β-Si₃N₄(0001) with NH₂ at 6.0 × 10¹⁴ cm⁻² and NH at 6.0 × 10¹⁴ cm⁻², reaction N-SiH(NH2)2* + NH3 → N-Si(NH2)3* + H2 (co-reactant's ligand exchange; following N-H* + SiH2Cl2 → N-SiH2Cl* + HCl and then N-SiH2Cl* + NH3 → N-SiH2(NH2)* + HCl and then N-SiH2(NH2)* + NH3 → N-SiH(NH2)2* + H2; the grafted Si is bonded to one NH of the surface), computational cell spanning 1.50 nm^2; r²SCAN+rVV10; highest occupied level of the slab (before the step, relative to vacuum) -4.58 eV; lowest unoccupied level of the slab (before the step, relative to vacuum) -0.72 eV; change in the cell's outward dipole (at the transition state, from the surface before the step) 0.21 e Å
α-cristobalite SiO₂(101) surface with 4.9 single silanol groups/nm², reaction B-O-H* + GaMe3 → B-O-GaMe2* + CH4 (next cycle's ligand exchange; following O-H* + BCl3 → O-BCl2* + HCl and then O-BCl2* + H2O → O-BCl(OH)* + HCl and then O-BCl(OH)* + H2O → O-B(OH)2* + HCl; the grafted B is bonded to one O of the surface), computational cell spanning 1.63 nm^2; r²SCAN+rVV10; highest occupied level of the slab (after the step, with any gaseous product gone, relative to vacuum) -6.80 eV; lowest unoccupied level of the slab (after the step, with any gaseous product gone, relative to vacuum) -1.22 eV; change in the cell's outward dipole (after the step, with any gaseous product gone, from the surface before the step) 0.26 e Å
(2×1) Si(100) with one chlorine atom chemisorbed on each atom of the surface dimers, etch step (*Si)2(*SiCl)SiCl + Cl2(g) → (*Si)2SiCl2 + *SiCl2 (Cl2 breaking the Si-Si dimer bond; biaxially strained by +2%), lateral cell size: 1.23 nm²; r²SCAN+rVV10 (remark: its k-points omit Γ, so the gap may be too wide); highest occupied level of the slab (before the step, relative to vacuum) -6.37 eV; lowest unoccupied level of the slab (before the step, relative to vacuum) -4.91 eV
otherwise H-covered Si(110), reaction I* + H* → HI(g) (recombinative desorption) at two bonded surface atoms (Si-I and Ge-H), 1.25 nm² cell; r²SCAN+rVV10 (remark: its k-points omit Γ, so the gap may be too wide); highest occupied level of the slab (before the step, relative to vacuum) -5.45 eV; lowest unoccupied level of the slab (before the step, relative to vacuum) -3.39 eV; highest occupied level of the slab (after the step, with any gaseous product gone, relative to vacuum) -5.25 eV; lowest unoccupied level of the slab (after the step, with any gaseous product gone, relative to vacuum) -4.13 eV
bare (101̄0)-oriented AlN substrate, etch step NF3(g) → 3 F (each on 1 Al) + N (on 1 Al and 1 N), with the surface's Al-N formed, and Al-N, Al-N and Al-N parted (NF3 breaking its N-F bond), lateral cell size: 0.93 nm²; r²SCAN+rVV10 (remark: crowded by its periodic images); highest occupied level of the slab (before the step, relative to vacuum) -5.85 eV; lowest unoccupied level of the slab (before the step, relative to vacuum) -2.73 eV; change in the cell's outward dipole (with the products adsorbed, from the surface before the step) -0.68 e Å